Simulation summary

At the r2SCAN+rVV10 level, Hf-substituted perovskite SrZrO₃ (4 Hf on Zr sites per 8 formula units) (one quasi-random cell, stress-free) (remark: not checked against measurements) shows an energy of formation from the perovskites, 0.5 SrZrO₃ + 0.5 SrHfO₃ of 1.9 meV per formula unit.